Relaxed structures from a DFT study of the reaction O-H* + GeF4 → O-GeF3* + HF (first ligand exchange) on hydroxylated α-Al2O3(0001), with 15.3 bridging OH per nm²

They can include metastable forms, forms that only their symmetry keeps from distorting, and reference structures, such as a clean host or a free molecule. Many lattices were held, and may come from another functional. Learned potentials proposed many of the starting structures, and made any amorphous part.

A slab (49 Al, 4 F, 1 Ge, 21 H and 84 O atoms), relaxed in r2SCAN+rVV10 with the first 35 atoms held:
159
Lattice="12.5758 0 0 -6.2879 10.891 0 0 0 25" pbc="T T F"
Al 0.001 0 6
Al 8.085 1.556 6
Al 3.594 3.112 6
Al -0.897 4.668 6
Al 7.187 6.224 6
Al 2.696 7.78 6
Al -1.796 9.335 6
O 11.002 0.59 6.137
O 1.299 1.069 6.137
O 3.871 1.453 6.137
O 6.511 2.146 6.137
O 9.383 2.625 6.137
O -0.621 3.009 6.137
O 2.019 3.702 6.137
O 4.892 4.181 6.137
O 7.464 4.565 6.137
O -2.472 5.258 6.137
O 0.401 5.737 6.137
O 2.972 6.121 6.137
O 5.612 6.814 6.137
O -4.091 7.293 6.137
O -1.519 7.677 6.137
O 1.121 8.369 6.137
O 3.994 8.848 6.137
O 6.565 9.233 6.137
O -3.37 9.925 6.137
O -0.498 10.404 6.137
O 2.074 10.789 6.137
Al 5.391 1.038 7.002
Al 0.899 2.594 7.002
Al 8.984 4.149 7.002
Al 4.492 5.705 7.002
Al 0.001 7.261 7.002
Al -4.491 8.817 7.002
Al 3.594 10.373 7.002
Al 2.696 0.517 7.279
Al 10.78 2.074 7.28
Al 6.289 3.632 7.278
Al 1.797 5.186 7.278
Al -2.694 6.742 7.277
Al 5.39 8.3 7.28
Al 0.899 9.854 7.277
O 4.279 0.066 8.276
O 6.788 0.562 8.28
O 9.596 0.932 8.278
O -0.214 1.623 8.279
O 2.299 2.118 8.283
O 5.109 2.489 8.276
O 7.867 3.179 8.279
O 10.381 3.669 8.274
O 0.621 4.042 8.282
O 3.376 4.733 8.28
O 5.885 5.225 8.278
O 8.698 5.599 8.273
O -1.111 6.287 8.277
O 1.4 6.779 8.275
O 4.203 7.152 8.279
O 6.971 7.846 8.275
O -3.092 8.338 8.27
O -0.282 8.71 8.274
O 2.478 9.405 8.277
O 4.99 9.895 8.276
O -4.772 10.268 8.274
Al 3.6 3.114 9.14
Al -0.897 4.662 9.148
Al 7.184 6.223 9.148
Al 2.693 7.781 9.144
Al -1.794 9.332 9.144
Al 0.002 0.001 9.153
Al 8.087 1.559 9.151
Al 5.397 1.036 9.604
Al 0.9 2.593 9.617
Al 8.976 4.153 9.606
Al 4.486 5.706 9.611
Al 0.001 7.254 9.603
Al -4.493 8.817 9.601
Al 3.589 10.375 9.609
O 8.31 7.186 10.448
O 1.312 8.253 10.445
O 6.566 9.465 10.449
O 8.351 0.13 10.464
O 11.185 0.478 10.463
O 1.113 0.96 10.461
O 3.874 1.659 10.453
O 6.682 2.046 10.48
O 9.197 2.519 10.455
O -0.62 3.23 10.464
O 2.211 3.596 10.497
O 4.693 4.073 10.472
O 7.459 4.803 10.454
O -2.286 5.14 10.455
O 0.213 5.625 10.462
O 2.965 6.316 10.483
O 5.794 6.716 10.455
O -1.518 7.892 10.452
O 3.805 8.735 10.453
O -3.182 9.803 10.455
O -0.683 10.294 10.463
Al 2.694 0.492 11.383
Al 10.779 2.068 11.391
Al 6.29 3.679 11.412
Al 1.769 5.181 11.414
Al -2.687 6.729 11.383
Al 5.406 8.32 11.381
Al 0.905 9.847 11.374
Al 12.553 0.018 11.729
Al 8.066 1.6 11.712
Al 3.604 3.071 11.685
Al -0.93 4.676 11.713
Al 7.196 6.274 11.713
Al 2.684 7.79 11.7
Al -1.819 9.317 11.707
O -0.263 8.882 12.547
H 4.894 0.422 12.647
O 6.892 0.491 12.616
O 9.589 1.101 12.563
O -0.43 1.537 12.624
O 2.464 1.962 12.572
O 7.659 3.121 12.604
O 10.521 3.549 12.597
O 0.598 4.233 12.605
O 6.012 5.197 12.552
O 8.718 5.759 12.551
O -1.316 6.204 12.611
H 4.538 6.419 12.565
O 1.569 6.662 12.589
H -0.562 6.819 12.62
O 4.242 7.353 12.596
O 6.786 7.793 12.589
O -2.944 8.201 12.591
H 7.525 8.424 12.628
O 2.271 9.321 12.592
O 5.118 9.777 12.577
H 3.028 9.932 12.642
O -4.767 10.424 12.558
O -2.226 10.824 12.626
H 0.318 2.157 12.668
O 5.117 2.814 12.659
H 8.405 3.744 12.659
O 3.206 4.578 12.703
H 5.543 2.019 12.994
H 2.787 1.714 13.445
H -1.684 3.283 13.443
H -2.592 7.936 13.445
H 5.394 9.451 13.439
H 7.269 0.203 13.455
H 9.762 1.335 13.476
H 0.649 4.592 13.498
H 6.162 4.938 13.466
H 8.874 5.981 13.47
H 1.764 6.611 13.533
H -0.069 9.043 13.471
H -4.598 10.644 13.475
H 3.775 7.432 14.01
Ge 3.328 4.338 14.394
F 3.269 7.282 14.838
F 3.317 2.727 15.012
F 1.891 4.947 15.129
F 4.744 4.96 15.117

A slab (49 Al, 4 F, 1 Ge, 21 H and 84 O atoms), relaxed in r2SCAN+rVV10 with the first 35 atoms held:
159
Lattice="12.5758 0 0 -6.2879 10.891 0 0 0 25" pbc="T T F"
Al 0.001 0 6
Al 8.085 1.556 6
Al 3.594 3.112 6
Al -0.897 4.668 6
Al 7.187 6.224 6
Al 2.696 7.78 6
Al -1.796 9.335 6
O 11.002 0.59 6.137
O 1.299 1.069 6.137
O 3.871 1.453 6.137
O 6.511 2.146 6.137
O 9.383 2.625 6.137
O -0.621 3.009 6.137
O 2.019 3.702 6.137
O 4.892 4.181 6.137
O 7.464 4.565 6.137
O -2.472 5.258 6.137
O 0.401 5.737 6.137
O 2.972 6.121 6.137
O 5.612 6.814 6.137
O -4.091 7.293 6.137
O -1.519 7.677 6.137
O 1.121 8.369 6.137
O 3.994 8.848 6.137
O 6.565 9.233 6.137
O -3.37 9.925 6.137
O -0.498 10.404 6.137
O 2.074 10.789 6.137
Al 5.391 1.038 7.002
Al 0.899 2.594 7.002
Al 8.984 4.149 7.002
Al 4.492 5.705 7.002
Al 0.001 7.261 7.002
Al -4.491 8.817 7.002
Al 3.594 10.373 7.002
Al 2.697 0.52 7.279
Al 10.779 2.076 7.281
Al 6.288 3.629 7.279
Al 1.795 5.183 7.278
Al -2.693 6.742 7.277
Al 5.391 8.3 7.277
Al 0.898 9.856 7.278
O 4.279 0.066 8.277
O 6.79 0.558 8.275
O 9.598 0.93 8.278
O -0.217 1.624 8.276
O 2.294 2.119 8.28
O 5.106 2.489 8.276
O 7.866 3.18 8.28
O 10.377 3.671 8.274
O 0.616 4.043 8.278
O 3.375 4.735 8.28
O 5.884 5.228 8.279
O 8.696 5.6 8.274
O -1.114 6.289 8.275
O 1.4 6.777 8.276
O 4.204 7.153 8.28
O 6.97 7.847 8.277
O -3.09 8.34 8.275
O -0.279 8.709 8.274
O 2.486 9.4 8.281
O 4.992 9.891 8.282
O -4.77 10.269 8.27
Al 0.009 0.01 9.146
Al 7.187 6.224 9.142
Al 2.691 7.775 9.135
Al 8.084 1.554 9.155
Al 3.594 3.107 9.153
Al -0.901 4.663 9.15
Al -1.786 9.336 9.152
Al 5.387 1.037 9.612
Al 0.895 2.6 9.619
Al 8.972 4.149 9.609
Al 4.479 5.695 9.6
Al -0.005 7.253 9.606
Al -4.47 8.824 9.594
Al 3.591 10.374 9.61
O 1.314 8.261 10.442
O 6.588 9.477 10.435
O 8.365 0.115 10.464
O 11.185 0.472 10.467
O 1.109 0.965 10.46
O 3.861 1.674 10.453
O 6.693 2.033 10.46
O 9.189 2.518 10.46
O -0.635 3.23 10.455
O 2.205 3.605 10.483
O 4.687 4.075 10.464
O 7.445 4.799 10.46
O -2.298 5.148 10.455
O 0.205 5.624 10.456
O 2.97 6.323 10.493
O 5.78 6.718 10.462
O 8.299 7.187 10.45
O -1.517 7.902 10.455
O 3.821 8.717 10.48
O -3.178 9.814 10.459
O -0.674 10.295 10.461
Al 5.456 8.348 11.312
Al 2.696 0.508 11.404
Al 10.769 2.074 11.392
Al 6.27 3.631 11.393
Al 1.76 5.16 11.43
Al -2.69 6.746 11.384
Al 0.911 9.852 11.394
Al -0.023 0.039 11.725
Al 8.054 1.589 11.728
Al 3.575 3.105 11.72
Al -0.944 4.685 11.714
Al 7.194 6.247 11.707
Al 2.647 7.772 11.678
Al -1.806 9.357 11.719
O 5.959 5.195 12.543
H 4.655 6.274 12.488
O 6.955 0.427 12.603
O 9.594 1.102 12.566
O -0.441 1.543 12.625
O 2.424 1.981 12.564
O 5.119 2.656 12.551
O 7.634 3.123 12.606
O 10.503 3.557 12.595
O 0.571 4.22 12.581
O 8.707 5.768 12.557
O -1.334 6.215 12.608
O 1.55 6.663 12.562
H -0.588 6.84 12.62
O 4.264 7.206 12.608
O 6.766 7.776 12.581
O -2.947 8.228 12.587
H 7.517 8.394 12.641
O -0.262 8.87 12.56
O 2.313 9.27 12.621
O 5.132 9.741 12.57
H 3.055 9.901 12.645
O -4.783 10.423 12.565
O -2.223 10.864 12.618
H 4.789 0.62 12.677
H 0.305 2.17 12.665
H 8.385 3.74 12.655
O 3.167 4.593 12.714
H -1.7 3.305 13.444
H -2.598 7.956 13.441
H 5.502 9.453 13.41
H 7.306 0.187 13.465
H 9.77 1.348 13.475
H 2.619 1.862 13.5
H 5.269 2.889 13.475
H 0.677 4.498 13.501
H 6.042 4.944 13.473
H 8.875 5.968 13.478
H 1.549 6.522 13.516
H -0.107 9.115 13.474
H -4.591 10.67 13.472
H 4.219 7.285 13.587
Ge 3.224 4.636 14.466
F 4.916 4.152 14.825
F 1.571 5.23 14.874
F 3.751 6.286 14.933
F 2.739 3.073 15.115

A slab (49 Al, 4 F, 1 Ge, 21 H and 84 O atoms), relaxed in r2SCAN+rVV10 with the first 35 atoms held:
159
Lattice="12.5758 0 0 -6.2879 10.891 0 0 0 25" pbc="T T F"
Al 0.001 0 6
Al 8.085 1.556 6
Al 3.594 3.112 6
Al -0.897 4.668 6
Al 7.187 6.224 6
Al 2.696 7.78 6
Al -1.796 9.335 6
O 11.002 0.59 6.137
O 1.299 1.069 6.137
O 3.871 1.453 6.137
O 6.511 2.146 6.137
O 9.383 2.625 6.137
O -0.621 3.009 6.137
O 2.019 3.702 6.137
O 4.892 4.181 6.137
O 7.464 4.565 6.137
O -2.472 5.258 6.137
O 0.401 5.737 6.137
O 2.972 6.121 6.137
O 5.612 6.814 6.137
O -4.091 7.293 6.137
O -1.519 7.677 6.137
O 1.121 8.369 6.137
O 3.994 8.848 6.137
O 6.565 9.233 6.137
O -3.37 9.925 6.137
O -0.498 10.404 6.137
O 2.074 10.789 6.137
Al 5.391 1.038 7.002
Al 0.899 2.594 7.002
Al 8.984 4.149 7.002
Al 4.492 5.705 7.002
Al 0.001 7.261 7.002
Al -4.491 8.817 7.002
Al 3.594 10.373 7.002
Al 2.695 0.517 7.28
Al 10.78 2.073 7.28
Al 6.292 3.63 7.277
Al 1.796 5.188 7.276
Al -2.696 6.743 7.277
Al 5.391 8.299 7.281
Al 0.9 9.855 7.277
O 4.277 0.068 8.278
O 6.789 0.557 8.273
O 9.601 0.93 8.275
O -0.212 1.624 8.28
O 2.296 2.123 8.286
O 5.11 2.49 8.278
O 7.87 3.176 8.277
O 10.38 3.669 8.272
O 0.622 4.045 8.285
O 3.378 4.732 8.281
O 5.886 5.223 8.279
O 8.698 5.597 8.275
O -1.119 6.292 8.269
O 1.399 6.782 8.275
O 4.205 7.151 8.279
O 6.97 7.846 8.277
O -3.095 8.339 8.274
O -0.286 8.712 8.275
O 2.481 9.401 8.276
O 4.993 9.893 8.278
O -4.773 10.269 8.277
Al 3.603 3.112 9.137
Al -0.908 4.667 9.141
Al 0.004 -0.001 9.155
Al 8.092 1.55 9.151
Al 7.189 6.223 9.151
Al 2.694 7.784 9.152
Al -1.802 9.335 9.151
Al 5.397 1.027 9.605
Al 0.899 2.595 9.615
Al 8.977 4.145 9.609
Al 4.496 5.709 9.604
Al -0.012 7.28 9.594
Al -4.495 8.815 9.61
Al 3.597 10.369 9.612
O 3.863 1.668 10.444
O 0.182 5.639 10.424
O 8.365 0.116 10.458
O 11.192 0.477 10.463
O 1.119 0.967 10.466
O 6.704 2.027 10.451
O 9.203 2.514 10.46
O -0.619 3.236 10.458
O 2.227 3.618 10.504
O 4.696 4.077 10.487
O 7.456 4.785 10.458
O -2.294 5.139 10.461
O 2.971 6.316 10.47
O 5.801 6.703 10.455
O 8.299 7.181 10.458
O -1.526 7.9 10.456
O 1.313 8.25 10.453
O 3.81 8.729 10.459
O 6.567 9.46 10.462
O -3.186 9.811 10.461
O -0.68 10.291 10.459
Al 1.72 5.223 11.302
Al 2.695 0.502 11.402
Al 10.785 2.07 11.391
Al 6.312 3.612 11.386
Al -2.698 6.734 11.388
Al 5.4 8.3 11.4
Al 0.908 9.843 11.387
Al 12.557 0.021 11.728
Al 8.071 1.568 11.721
Al 3.613 3.061 11.689
Al -0.924 4.679 11.716
Al 7.165 6.242 11.716
Al 2.696 7.794 11.731
Al -1.813 9.348 11.718
O 5.147 2.619 12.533
O 0.659 4.242 12.533
O 1.577 6.631 12.536
O 4.237 7.328 12.547
O 6.943 0.433 12.595
O 9.611 1.1 12.563
O -0.417 1.547 12.618
O 2.454 2.02 12.591
H 0.337 2.161 12.647
O 7.665 3.096 12.609
O -2.032 3.553 12.609
O 6 5.118 12.568
H 4.274 5.157 12.614
O 8.698 5.757 12.558
O -1.32 6.205 12.607
H -0.589 6.848 12.62
O 6.771 7.761 12.617
O -2.946 8.217 12.594
O -0.272 8.864 12.561
O 2.269 9.307 12.621
O 5.137 9.784 12.596
O -4.765 10.443 12.57
O -2.219 10.867 12.613
H 4.815 0.6 12.657
H 8.412 3.718 12.652
H 7.53 8.369 12.652
H 3.027 9.918 12.663
O 3.423 4.644 12.823
H 7.306 0.171 13.446
H -2.592 7.949 13.446
H 9.777 1.338 13.476
H 2.709 1.823 13.498
H 5.326 2.812 13.46
H -1.658 3.28 13.451
H 0.771 4.52 13.452
H 6.221 4.866 13.474
H 8.852 5.971 13.479
H 1.614 6.451 13.481
H 4.378 7.41 13.493
H -0.113 9.129 13.469
H 5.462 9.498 13.454
H -4.588 10.665 13.485
Ge 3.383 4.612 14.656
F 1.695 5.186 14.845
F 5.055 4.042 14.911
F 2.837 3.045 15.196
F 3.896 6.191 15.195

A slab (49 Al, 4 F, 1 Ge, 21 H and 84 O atoms), relaxed in r2SCAN+rVV10 with the first 35 atoms held:
159
Lattice="12.5758 0 0 -6.2879 10.891 0 0 0 25" pbc="T T F"
Al 0.001 0 6
Al 8.085 1.556 6
Al 3.594 3.112 6
Al -0.897 4.668 6
Al 7.187 6.224 6
Al 2.696 7.78 6
Al -1.796 9.335 6
O 11.002 0.59 6.137
O 1.299 1.069 6.137
O 3.871 1.453 6.137
O 6.511 2.146 6.137
O 9.383 2.625 6.137
O -0.621 3.009 6.137
O 2.019 3.702 6.137
O 4.892 4.181 6.137
O 7.464 4.565 6.137
O -2.472 5.258 6.137
O 0.401 5.737 6.137
O 2.972 6.121 6.137
O 5.612 6.814 6.137
O -4.091 7.293 6.137
O -1.519 7.677 6.137
O 1.121 8.369 6.137
O 3.994 8.848 6.137
O 6.565 9.233 6.137
O -3.37 9.925 6.137
O -0.498 10.404 6.137
O 2.074 10.789 6.137
Al 5.391 1.038 7.002
Al 0.899 2.594 7.002
Al 8.984 4.149 7.002
Al 4.492 5.705 7.002
Al 0.001 7.261 7.002
Al -4.491 8.817 7.002
Al 3.594 10.373 7.002
Al 2.695 0.519 7.279
Al 10.781 2.075 7.28
Al 6.288 3.629 7.275
Al 1.797 5.186 7.28
Al -2.691 6.743 7.278
Al 5.389 8.302 7.278
Al 0.9 9.854 7.277
O 4.278 0.064 8.278
O 6.789 0.557 8.27
O 9.6 0.932 8.276
O -0.214 1.623 8.277
O 2.296 2.118 8.28
O 5.106 2.49 8.277
O 7.866 3.181 8.284
O 10.378 3.673 8.274
O 0.619 4.042 8.279
O 3.378 4.734 8.279
O 5.887 5.227 8.277
O 8.694 5.598 8.278
O -1.114 6.288 8.274
O 1.402 6.78 8.276
O 4.207 7.153 8.284
O 6.97 7.849 8.277
O -3.092 8.339 8.274
O -0.279 8.709 8.273
O 2.484 9.402 8.278
O 4.993 9.894 8.277
O -4.772 10.269 8.276
Al 8.09 1.546 9.148
Al 3.593 3.109 9.149
Al -0.895 4.666 9.149
Al 7.182 6.229 9.132
Al 0.003 0.006 9.153
Al 2.691 7.781 9.154
Al -1.787 9.329 9.15
Al 5.382 1.022 9.601
Al 0.898 2.599 9.619
Al 8.98 4.151 9.606
Al 4.478 5.712 9.601
Al 0.008 7.256 9.608
Al -4.483 8.832 9.601
Al 3.594 10.371 9.612
O 6.698 2.019 10.438
O 8.319 7.191 10.443
O 8.367 0.123 10.462
O 11.187 0.479 10.466
O 1.116 0.965 10.463
O 3.867 1.677 10.452
O 9.188 2.523 10.463
O -0.632 3.23 10.451
O 2.215 3.605 10.485
O 4.7 4.087 10.465
O 7.442 4.802 10.476
O -2.295 5.148 10.458
O 0.208 5.624 10.453
O 2.968 6.323 10.481
O 5.804 6.708 10.467
O -1.51 7.901 10.454
O 1.319 8.257 10.452
O 3.816 8.732 10.463
O 6.572 9.465 10.454
O -3.177 9.813 10.461
O -0.673 10.292 10.458
Al 6.28 3.587 11.31
Al 2.701 0.509 11.404
Al 10.776 2.076 11.393
Al 1.773 5.176 11.426
Al -2.668 6.745 11.382
Al 5.407 8.326 11.378
Al 0.918 9.847 11.39
Al -0.016 0.035 11.726
Al 8.059 1.593 11.726
Al 3.573 3.106 11.72
Al -0.928 4.681 11.714
Al 7.234 6.297 11.678
Al 2.69 7.772 11.721
Al -1.803 9.356 11.717
O 5.14 2.68 12.518
H 5.087 5.838 12.521
O 4.267 7.282 12.547
O 6.945 0.446 12.598
O 9.591 1.121 12.573
O -0.433 1.548 12.621
O 2.442 1.98 12.58
O 7.61 3.158 12.578
O 10.511 3.562 12.592
H 8.367 3.768 12.624
O 0.591 4.213 12.564
O 5.926 5.268 12.605
O 8.699 5.762 12.562
O -1.325 6.21 12.609
O 1.546 6.663 12.567
H -0.574 6.829 12.627
O 6.787 7.785 12.596
O -2.937 8.219 12.588
H 7.521 8.424 12.649
O -0.263 8.878 12.562
O 2.293 9.298 12.617
O 5.135 9.781 12.591
O -4.771 10.427 12.569
O -2.214 10.865 12.617
H 4.817 0.6 12.664
H 0.308 2.181 12.658
O 3.196 4.594 12.72
H 3.044 9.916 12.652
H 5.328 2.853 13.447
H -1.698 3.311 13.445
H -2.576 7.952 13.438
H 5.473 9.508 13.448
H 7.306 0.189 13.451
H 9.777 1.351 13.484
H 2.681 1.83 13.501
H 0.716 4.472 13.489
H 5.91 4.929 13.537
H 8.856 5.999 13.477
H 1.571 6.512 13.518
H 4.31 7.458 13.495
H -0.108 9.129 13.474
H -4.592 10.682 13.475
Ge 3.27 4.651 14.471
F 5.048 4.249 14.728
F 1.569 5.117 14.856
F 3.715 6.261 15.03
F 2.95 3.078 15.171

A slab (49 Al, 4 F, 1 Ge, 21 H and 84 O atoms), relaxed in r2SCAN+rVV10 with the first 35 atoms held:
159
Lattice="12.5758 0 0 -6.2879 10.891 0 0 0 25" pbc="T T F"
Al 0.001 0 6
Al 8.085 1.556 6
Al 3.594 3.112 6
Al -0.897 4.668 6
Al 7.187 6.224 6
Al 2.696 7.78 6
Al -1.796 9.335 6
O 11.002 0.59 6.137
O 1.299 1.069 6.137
O 3.871 1.453 6.137
O 6.511 2.146 6.137
O 9.383 2.625 6.137
O -0.621 3.009 6.137
O 2.019 3.702 6.137
O 4.892 4.181 6.137
O 7.464 4.565 6.137
O -2.472 5.258 6.137
O 0.401 5.737 6.137
O 2.972 6.121 6.137
O 5.612 6.814 6.137
O -4.091 7.293 6.137
O -1.519 7.677 6.137
O 1.121 8.369 6.137
O 3.994 8.848 6.137
O 6.565 9.233 6.137
O -3.37 9.925 6.137
O -0.498 10.404 6.137
O 2.074 10.789 6.137
Al 5.391 1.038 7.002
Al 0.899 2.594 7.002
Al 8.984 4.149 7.002
Al 4.492 5.705 7.002
Al 0.001 7.261 7.002
Al -4.491 8.817 7.002
Al 3.594 10.373 7.002
Al 2.697 0.52 7.279
Al 10.779 2.076 7.281
Al 6.288 3.629 7.279
Al 1.796 5.183 7.278
Al -2.693 6.741 7.277
Al 5.391 8.3 7.276
Al 0.898 9.856 7.278
O 4.28 0.066 8.277
O 6.79 0.558 8.274
O 9.598 0.93 8.278
O -0.217 1.624 8.276
O 2.294 2.119 8.28
O 5.106 2.489 8.276
O 7.867 3.18 8.28
O 10.377 3.671 8.273
O 0.616 4.043 8.278
O 3.375 4.735 8.28
O 5.884 5.228 8.278
O 8.696 5.6 8.274
O -1.114 6.289 8.276
O 1.4 6.777 8.276
O 4.204 7.152 8.281
O 6.97 7.847 8.277
O -3.09 8.339 8.275
O -0.279 8.709 8.274
O 2.486 9.4 8.281
O 4.992 9.891 8.282
O -4.77 10.269 8.27
Al 0.009 0.01 9.146
Al 7.186 6.224 9.143
Al 2.691 7.774 9.135
Al 8.084 1.553 9.155
Al 3.594 3.107 9.153
Al -0.9 4.663 9.15
Al -1.785 9.336 9.152
Al 5.387 1.037 9.612
Al 0.896 2.6 9.619
Al 8.972 4.149 9.609
Al 4.479 5.695 9.6
Al -0.005 7.253 9.606
Al -4.47 8.824 9.594
Al 3.591 10.373 9.61
O 1.313 8.26 10.443
O 6.588 9.476 10.435
O 8.365 0.115 10.464
O 11.186 0.472 10.467
O 1.109 0.965 10.46
O 3.861 1.674 10.453
O 6.694 2.033 10.46
O 9.19 2.518 10.46
O -0.634 3.23 10.455
O 2.205 3.605 10.484
O 4.687 4.075 10.464
O 7.445 4.798 10.46
O -2.298 5.148 10.455
O 0.205 5.624 10.456
O 2.97 6.322 10.494
O 5.781 6.718 10.461
O 8.299 7.188 10.45
O -1.516 7.902 10.455
O 3.82 8.717 10.48
O -3.178 9.814 10.459
O -0.674 10.295 10.46
Al 5.456 8.347 11.311
Al 2.696 0.508 11.404
Al 10.77 2.074 11.392
Al 6.27 3.631 11.393
Al 1.76 5.159 11.432
Al -2.69 6.747 11.384
Al 0.91 9.853 11.394
Al -0.023 0.038 11.725
Al 8.054 1.59 11.727
Al 3.575 3.104 11.72
Al -0.944 4.685 11.715
Al 7.193 6.246 11.708
Al 2.646 7.773 11.678
Al -1.807 9.358 11.718
O 5.959 5.194 12.542
H 4.649 6.272 12.49
O 6.956 0.428 12.604
O 9.595 1.102 12.566
O -0.441 1.543 12.625
O 2.424 1.98 12.563
O 5.119 2.655 12.551
O 7.634 3.123 12.606
O 10.504 3.557 12.595
O 0.572 4.22 12.581
O 8.707 5.768 12.556
O -1.334 6.215 12.609
O 1.55 6.663 12.564
H -0.589 6.84 12.622
O 4.262 7.206 12.608
O 6.765 7.775 12.581
O -2.947 8.227 12.587
H 7.516 8.394 12.642
O -0.263 8.873 12.562
O 2.313 9.27 12.621
O 5.132 9.74 12.57
H 3.055 9.901 12.645
O -4.783 10.423 12.566
O -2.223 10.864 12.618
H 4.789 0.62 12.676
H 0.306 2.169 12.665
H 8.384 3.741 12.656
O 3.168 4.593 12.717
H -1.696 3.303 13.443
H -2.596 7.955 13.439
H 5.503 9.452 13.41
H 7.314 0.188 13.462
H 9.77 1.35 13.475
H 2.625 1.859 13.498
H 5.271 2.886 13.476
H 0.68 4.494 13.503
H 6.038 4.943 13.473
H 8.874 5.967 13.478
H 1.549 6.53 13.519
H -0.12 9.139 13.472
H -4.592 10.673 13.471
H 4.22 7.291 13.585
Ge 3.228 4.63 14.47
F 4.927 4.167 14.825
F 1.57 5.198 14.89
F 3.736 6.287 14.934
F 2.768 3.056 15.111

A slab (49 Al, 4 F, 1 Ge, 21 H and 84 O atoms), relaxed in r2SCAN+rVV10 with the first 35 atoms held:
159
Lattice="12.5758 0 0 -6.2879 10.891 0 0 0 25" pbc="T T F"
Al 0.001 0 6
Al 8.085 1.556 6
Al 3.594 3.112 6
Al -0.897 4.668 6
Al 7.187 6.224 6
Al 2.696 7.78 6
Al -1.796 9.335 6
O 11.002 0.59 6.137
O 1.299 1.069 6.137
O 3.871 1.453 6.137
O 6.511 2.146 6.137
O 9.383 2.625 6.137
O -0.621 3.009 6.137
O 2.019 3.702 6.137
O 4.892 4.181 6.137
O 7.464 4.565 6.137
O -2.472 5.258 6.137
O 0.401 5.737 6.137
O 2.972 6.121 6.137
O 5.612 6.814 6.137
O -4.091 7.293 6.137
O -1.519 7.677 6.137
O 1.121 8.369 6.137
O 3.994 8.848 6.137
O 6.565 9.233 6.137
O -3.37 9.925 6.137
O -0.498 10.404 6.137
O 2.074 10.789 6.137
Al 5.391 1.038 7.002
Al 0.899 2.594 7.002
Al 8.984 4.149 7.002
Al 4.492 5.705 7.002
Al 0.001 7.261 7.002
Al -4.491 8.817 7.002
Al 3.594 10.373 7.002
Al 2.695 0.517 7.28
Al 10.78 2.073 7.28
Al 6.292 3.63 7.277
Al 1.797 5.188 7.276
Al -2.695 6.743 7.277
Al 5.391 8.299 7.281
Al 0.9 9.855 7.277
O 4.277 0.068 8.278
O 6.789 0.557 8.273
O 9.602 0.93 8.275
O -0.211 1.623 8.28
O 2.297 2.124 8.287
O 5.111 2.49 8.279
O 7.871 3.176 8.277
O 10.381 3.669 8.272
O 0.622 4.045 8.285
O 3.378 4.732 8.281
O 5.886 5.223 8.28
O 8.698 5.597 8.275
O -1.119 6.292 8.268
O 1.4 6.782 8.275
O 4.205 7.151 8.28
O 6.971 7.846 8.277
O -3.095 8.339 8.274
O -0.285 8.712 8.275
O 2.481 9.401 8.276
O 4.993 9.893 8.277
O -4.773 10.27 8.277
Al 3.604 3.112 9.139
Al -0.908 4.668 9.141
Al 0.004 0 9.155
Al 8.092 1.55 9.15
Al 7.189 6.224 9.151
Al 2.694 7.784 9.152
Al -1.801 9.336 9.152
Al 5.397 1.028 9.606
Al 0.9 2.595 9.616
Al 8.977 4.145 9.608
Al 4.497 5.709 9.604
Al -0.012 7.28 9.593
Al -4.494 8.816 9.61
Al 3.597 10.368 9.612
O 3.863 1.67 10.446
O 6.705 2.027 10.45
O 0.182 5.639 10.423
O 8.366 0.115 10.457
O 11.193 0.478 10.462
O 1.121 0.969 10.468
O 9.203 2.515 10.459
O -0.618 3.236 10.457
O 2.229 3.619 10.508
O 4.696 4.078 10.488
O 7.457 4.786 10.457
O -2.293 5.138 10.46
O 2.972 6.316 10.47
O 5.801 6.704 10.456
O 8.299 7.182 10.457
O -1.525 7.9 10.455
O 1.314 8.25 10.453
O 3.811 8.729 10.46
O 6.568 9.461 10.462
O -3.185 9.811 10.462
O -0.68 10.291 10.458
Al 1.718 5.224 11.299
Al 2.696 0.503 11.402
Al 10.785 2.07 11.39
Al 6.313 3.612 11.385
Al -2.697 6.735 11.386
Al 5.401 8.301 11.4
Al 0.909 9.842 11.387
Al 12.558 0.022 11.728
Al 8.072 1.568 11.72
Al 3.615 3.064 11.695
Al -0.924 4.679 11.716
Al 7.166 6.242 11.717
Al 2.697 7.792 11.732
Al -1.813 9.349 11.718
O 5.151 2.616 12.531
O 0.66 4.242 12.531
O 1.578 6.629 12.536
O 6.944 0.432 12.594
O 9.612 1.099 12.562
O -0.417 1.547 12.618
O 2.459 2.021 12.6
H 0.337 2.162 12.648
O 7.667 3.096 12.607
O -2.032 3.553 12.609
H 4.291 5.145 12.631
O 6.002 5.117 12.569
O 8.7 5.757 12.556
O -1.32 6.206 12.606
H -0.588 6.848 12.621
O 4.238 7.33 12.552
O 6.772 7.762 12.617
O -2.947 8.218 12.594
O -0.272 8.863 12.561
O 2.27 9.307 12.62
O 5.14 9.784 12.596
O -4.764 10.446 12.57
O -2.218 10.869 12.613
H 4.818 0.6 12.655
H 8.414 3.717 12.652
H 7.532 8.369 12.651
H 3.026 9.919 12.662
O 3.434 4.64 12.841
H 7.304 0.172 13.446
H -1.656 3.278 13.45
H -2.592 7.948 13.445
H 9.777 1.338 13.475
H 2.729 1.808 13.499
H 5.332 2.812 13.457
H 0.78 4.516 13.45
H 6.223 4.862 13.474
H 8.859 5.974 13.475
H 1.623 6.438 13.479
H 4.379 7.433 13.496
H -0.112 9.123 13.47
H 5.469 9.5 13.453
H -4.59 10.67 13.486
Ge 3.397 4.604 14.676
F 1.703 5.178 14.831
F 5.076 4.032 14.896
F 2.857 3.053 15.256
F 3.904 6.168 15.256
